Computed values

Formula  Space group  System  Theory  Remark  Result
Zn2PN3  Cmc21  +2.4% uniaxial strain along [100]  r²SCAN  -  electron effective mass m* 0.33 m_e
Au3 Cu7  C2/m, No. 12  -1.2% uniaxial strain along [100]  HSE  -  DOS within ~0.2 eV of EF 0.218 states/eV per atom
Cu6 Mn1 O8  Fm-3m, No. 225  -  GGA-PBEsol  -  heat of formation -0.7 eV per atom
C20H13Br2Sb  P-1, No. 2  -  rVV10  doubtful: it relaxed to a cell whose proportions differ from the given one's by over 8%  volume per atom 12 Å³ per atom
K2TiBr4I2  C2/m  -  HSE  -  strong-absorption onset (α = 10 μm⁻¹) 2.562 eV; reflectance at 589 nm 14.68 %; refractive index at 589 nm 2.242; imaginary refractive index (589 nm) 0.000; refractive index at 193 nm 1.935; imaginary refractive index (193 nm) 0.504
H8 N2 Si2  P21/c, No. 14  at 2 GPa  HSE06+D3  -  theoretical bandgap energy 4.0 eV
Y3Ni4Zn2  C2/m  on the lattice of Sc3Ni4Zn2  r²SCAN  -  DOS within ~0.2 eV of EF 0.464 states/eV per atom
AgCoF4  Cmmm  -  LDA  doubtful: it includes the strain energy of another functional's geometry  heat of formation -1.7 eV per atom
Au5 Co1  Cmmm, No. 65  spins alternating (110) planes  GGA-PBEsol  -  density 17.97 g/cm^3; mean nearest-neighbor separation 2.792 Å
Ba1 In6 Sn2  P4/mmm, No. 123  -  AM05  -  theoretical bandgap energy 0.0 eV
Co1 Ir1 Rh1 V1  Pmmm, No. 47  -  GGA-PBEsol  -  DOS within ~0.2 eV of EF 0.624 states/eV per atom; Fermi-surface average of vF 4.098 10⁵ m/s
Ca1 Ga1 Ir1 Ti1  F-43m, No. 216  -  HSE  -  theoretical bandgap energy 1.3 eV
Pb2Ta2O7  C2/m  -  HSE06+BSE  -  BSE refractive index at 589 nm 2.355
Co2 Rh3 V3  Immm, No. 71  at 12 GPa  N12  -  DOS within ~0.2 eV of EF 1.134 states/eV per atom; spin polarization around the Fermi energy -1.52 %; largest single-site spin moment (m_max) 0.343 μ_B
Mn5CuGe2  Amm2  -3% uniaxial strain along [010], other dimensions held  HSE  -  theoretical bandgap energy 0.0 eV
Ca2 Nb1 O6 Sc1  P4/mmm, No. 123  -  GGA-PBEsol  -  heat of formation -3.1 eV per atom